At the r²SCAN level, Pd₈Ti₂Sb (C2/m, monoclinic) shows a spectral reflectance R(λ) at 450 nm of 57 %, a spectral reflectance R(λ) at 550 nm of 57 %, a spectral reflectance R(λ) at 633 nm of 56 % and a spectral reflectance R(λ) at 650 nm of 56 %.

According to r²SCAN, In₃La₁₀As₃ (P6̄2m, hexagonal) has a number of electrons in occupied 5p states per In atom of 2.2, a normalized first moment of the occupied In 5p projected density of states about EF of -0.99 eV, a number of electrons in occupied 4s states per As atom of 1.5, a normalized first moment of the occupied As 4s projected density of states about EF of -10.49 eV, a number of electrons in occupied 4p states per As atom of 3.7 and a normalized first moment of the occupied As 4p projected density of states about EF of -2.64 eV.

At the r²SCAN level, TaLa₂LiO₆ (P2₁/c, monoclinic) shows a B/G of 1.80, a compressional wave velocity of 4.99 km/s, a shear sound velocity of 2.82 km/s, a Debye sound velocity vD of 3.14 km/s, a ΘD of 398 K and a minimum phonon thermal conductivity of 1.1 W/mK.

At the r²SCAN level, Ac₂SbH₃ (C2/m, monoclinic) shows a main component Vzz of the EFG tensor at Sb of 4.92 ×10²¹ V/m², a (Vxx − Vyy)/Vzz at the Sb site of 0.23, an unsigned quadrupole coupling constant (QCC) of Sb of 64.6 MHz and a highest-frequency Sb NQR line of 19.2 MHz.